{"formula": "rock salt magnesium oxide", "case": "Ti_Mg–F_O center, charge +1, spin 1, about C4v symmetry", "xc": "PBEsol on HSE06 geometries", "sum of F atomic spin populations [electrons]": 0.06, "sum of Mg atomic spin populations [electrons]": 0.08, "sum of O atomic spin populations [electrons]": 0.24, "sum of Ti atomic spin populations [electrons]": 1.61}
{"formula": "H3PO4-mediated Si–Ge bond scission in the SiGe model cluster Si(GeH3)(OH)2-GeH3 in water", "case": "plus 3 explicit H2O, etchant conc. 1 M, proceeding associatively", "xc": "r²SCAN-D4/SMD//B3LYP-D4", "remark": "this method missed its lab check", "relative free energy ΔG of the adduct IM1 at 25 °C (separated reactants taken as zero) [kJ/mol]": 46.2}
{"formula": "wurtzite ZnO", "sg": "P63mc", "case": "Na on Zn's site next to S on O's site, charge +3, C1 but nearly Cs symmetry, local vibrational mode: the 3rd highest of 6 found about its light atoms, mostly of atoms other than the defect's S, in a phonon gap", "xc": "PBEsol at r²SCAN's lattice", "remark": "its lab check passed, but had no case like this; further local modes may be missing", "harmonic frequency ω [cm-1]": 332}
{"formula": "Ta2O5 in non-crystalline form", "case": "one Kr atom", "xc": "r²SCAN+rVV10", "remark": "not checked against measurements; a learned potential made the glass; in some cells one of the path's saddles is unconfirmed, so the barrier may be too low, or the energy may include a settling of the glass", "permeation energy barrier ΔE_perm (top of the easiest pathway through the glass, with the free gas as zero), median value for 5 cells [eV]": 3.70, "permeation activation energy EP including zero-point energy (highest point of the easiest path across the glass, gas-phase reference, 5-cell median) [eV]": 3.72, "median percolation barrier for diffusion through 5 glass cells, each measured from its deepest site [eV]": 3.23, "zero-point-corrected migration barrier (maximum along the most favorable pathway through the glass, referenced to the deepest site, median of 5 simulation cells) [eV]": 3.24}
{"formula": "TiCl(ad) → Ti(ad) + Cl(ad) on the Al-terminated Al3Ti(110) slab pre-dosed with 10.7 C per nm²", "case": "slab cell with a surface area of 1.4 nm²", "xc": "rev-vdW-DF2", "remark": "this method missed its lab check on clean surfaces' barriers; the surface itself rearranges; an adsorbed state may be short-lived; the layer has a lower arrangement that the search missed; may include a further rebuilding of the surface", "energy barrier for the surface reaction from the adsorbed initial state [eV]": 0.29}
{"formula": "amorphous SiO2 with 4.1 F per nm²", "case": "etch step (*O)SiF3 + CH3F(g) → *OCH3 + SiF4(g) (CH3F breaking the last Si-O back bond; once the site has reacted with 2 HF), at the Si that starts bonded to F at 1.56, F at 1.57, F at 1.57 and O at 1.60 Å, whose 1.60 Å bond breaks, 1.45 nm² cell", "xc": "rev-vdW-DF2//r²SCAN+rVV10", "remark": "r2SCAN+rVV10 missed its lab check on barriers; one patch of a glass that a learned potential made; one site of one small amorphous model; the surface is metastable, as it has a lower form", "activation energy from the adsorbed state [eV]": 2.74, "barrier height relative to the separated reactants [eV]": 2.39, "Ea,rev (from adsorbed products) [eV]": 2.43}
{"formula": "MoSi2", "sg": "I4/mmm", "case": "interstitial P, under 1 bar each of PH3 and H2, if no compound forms", "xc": "RPBE on rescaled r²SCAN geometries", "remark": "not checked against measurements", "log10 of the phosphorus solubility (atoms per host atom) at 100 °C": -73.0, "log10 of the phosphorus solubility (atoms per host atom) at 400 °C": -40.1, "log10 of the phosphorus solubility (atoms per host atom) at 800 °C": -24.6}
{"formula": "gas-phase oxidative addition Ru(acac)2(CO) + CH3OH → RuH(CH3O)(acac)2(CO)", "case": "acac: acetylacetonate", "xc": "PBE0-D3(BJ)//ωB97X-D3(BJ)", "remark": "the same calculation in ωB97M-V missed its lab check on transition metals' reaction enthalpies; a species has a lower, rearranged form", "ΔrH(298 K) [kJ/mol]": 94.1}
{"formula": "otherwise H-passivated (111) surface of Si", "case": "band of the symmetric Si-Cl stretch of Cl bonded to Si (mixed with the Si-Si stretch of SiH bonded to two Cl and Si; one mode per cell) at the reacting site after the step SiHCl3(g) → SiHCl2* + Cl* (at two neighbouring top atoms (bare Si and bare Si)), 1.2 nm² per periodic cell", "xc": "r²SCAN+rVV10", "remark": "the product may have lower forms", "average length of the bonds undergoing the stretching vibration [Å]": 2.051, "Cartesian IFC between the bonded atoms in the bond direction [eV/Å²]": 14.7, "weight of the assigned motion in the band [%]": 67}
{"formula": "a-InGaZnO (In:Ga:Zn = 1:4:1)", "case": "Ga atom (bonded to 4 O; 3.84 Å from the defect) at an O vacancy (charge 0; the missing O was bonded to 2 Ga and 1 Zn; nearest metals Zn at 1.3 Å, Ga at 1.5 Å, Ga at 2.9 Å, Ga at 3.2 Å and Ga at 3.3 Å)", "xc": "HSE06 on r²SCAN geometries", "remark": "such values missed their lab check; a learned potential made the glass; the sign means little, as η is near 1", "⁷¹Ga quadrupolar coupling constant C_Q [MHz]": 12.6}
{"formula": "clean (001)-oriented C54 TiSi2 surface", "case": "surface Si atom (bonded to Si and 4 Ti, and to Ga of the adsorbate; level with the adsorbate-free surface's top heavy atom) beside reacted GaCl3 (split into Ga (on Si) and 3 × Cl (on Ti)), adsorbed at a surface density of 0.64 × 10¹⁴ per cm²", "xc": "r²SCAN+rVV10", "remark": "the thin slab distorts; the surface is metastable, as it has a lower form; other products may be lower", "bond length d(Si-Si) [Å]": 2.52, "shortest Si–Ti bond length [Å]": 2.56, "longest Si–Ti bond [Å]": 2.82, "r(Si_surf–Ga_ads) [Å]": 2.66}
{"formula": "4H-SiC", "sg": "P63mc", "case": "Sc on Si's site next to interstitial O, 4H polytype, charge +1, spin 1, on the quasi-cubic site of Si, about C1 symmetry, nucleus: O with 1 C at 1.37 Å, 1 Si at 1.68 Å and 1 Sc at 2.03 Å, part of the defect, 1.37 Å from the atom with the most spin", "xc": "DD-PBE0 on HSE06 geometries", "remark": "the ground state is unsure", "isotropic ¹⁷O HFCC [MHz]": -5.25, "electron–nuclear dipolar coupling constant T for ¹⁷O (A∥ = A_iso + 2T) [MHz]": -5.82, "quadrupolar coupling constant χ of oxygen-17 [MHz]": 8.52, "site spin magnetisation (Voronoi-cell integration) [electrons]": 0.090}
{"formula": "amorphous GaZnO_x (Ga/Zn = 1/1)", "case": "O atom (bonded to 2 Ga and 2 Zn; 3.68 Å from the defect) at interstitial H (charge -1; as a hydroxyl; nearest metals Ga at 2.4 Å, Zn at 2.5 Å, Zn at 2.5 Å, Ga at 2.8 Å and Ga at 3.0 Å)", "xc": "r²SCAN", "remark": "not checked against measurements; a learned potential made the glass; metals trap two of the electrons; without the cell's charged background, about 0.2 eV higher per unit of positive charge; with the core hole its sign may differ", "initial-state O 1s binding energy relative to the average for oxygen in the defect-free film [eV]": 0.43, "initial-state contribution to the O 1s binding energy shift, referenced to the same atom with no defect present [eV]": 0.09}
{"formula": "gaseous WCl5(NMe3)", "case": "name: pentachloro(trimethylamine)tungsten", "xc": "binary-encounter-Bethe (BEB) theory on Hartree-Fock orbitals with an ωB97M-V threshold", "remark": "not checked against measurements; its ionization threshold is unsure", "total electron-impact ionization cross section at 70 eV [Å²]": 28.8, "total electron-impact ionization cross section at 100 eV [Å²]": 28.1, "total electron-impact ionization cross section at 200 eV [Å²]": 22.2, "total electron-impact ionization cross section at 500 eV [Å²]": 13.0, "total electron-impact ionization cross section at 1000 eV [Å²]": 7.83}
{"formula": "N-for-C substitution in the near-interface region of SiO2 on polar-oriented 4H-SiC", "case": "4H-SiC(0001)/SiO2, Si face, interface 1, 6.4 Å inside the SiC, site coordination 4 Si", "xc": "HISS", "remark": "one site in one model; shallow levels aren't counted", "lowest-energy charge state throughout the 4H-SiC gap [e]": 1}
{"formula": "aqueous-phase scission of the silicon–germanium bond in Si(OH)3-Ge(SiH3)3 (a molecular model for SiGe) by the HF2⁻ ion", "case": "plus 3 explicit H2O, etchant conc. 1 M, proceeding associatively", "xc": "ωB97M-V/SMD//B3LYP-D4", "remark": "this method missed its lab check; in ωB97M-V/SMD it lies below a neighboring minimum, so is no barrier from that side", "G_rel(TS2) at 25 °C (Si–Ge bond rupture, isolated reactants = 0) [kJ/mol]": 22.9}